Calculated properties

We ran GGA-PBEsol on the band of the bend of CH bonded to two C and O (2 modes per cell) at the reacting site after the step O-HfCl3* + iPrOH → O-HfCl2(OiPr)* + HCl (earlier: HfCl4 binds at O-H and loses Cl as HCl) on hydroxylated α-cristobalite SiO2(101) (single silanols, 4.9 OH/nm²) (1.6 nm² cell) (remark: not checked against measurements; another conformer than in r2SCAN+rVV10; the product may have lower forms) and found that its infrared band strength per cell for out-of-plane polarisation is 0.2 km/mol.